First-principles data

| formula | system | method | remark | ⁶⁹Ga isotropic HFC constant [MHz] | smallest-magnitude principal component of the ⁶⁹Ga HFC tensor [MHz] | intermediate-magnitude principal value of the ⁶⁹Ga hyperfine tensor [MHz] | largest-magnitude ⁶⁹Ga A-tensor principal component [MHz] |
|---|---|---|---|---|---|---|---|
| amorphous InGaZnO4 | Ga atom (neighbours O at 1.82, 1.85, 1.87 and 1.91 Å; nearest metal Ga at 3.04 Å; 4.22 Å from the defect) at an O vacancy (charge +1; the missing O was bonded to 1 In and 2 Ga; nearest metals Ga at 2.2 Å, In at 2.3 Å, Ga at 2.9 Å, In at 2.9 Å and Zn at 3.6 Å) | HSE06 on r2SCAN geometries | not checked against measurements; a learned potential made the glass; this method's Ga and In couplings were 30 to 70% too small in two measured radicals; the isotropic part lacks core polarization; this form is never the stable one in HSE06 | 47.4 | 44.5 | 44.7 | 53.0 |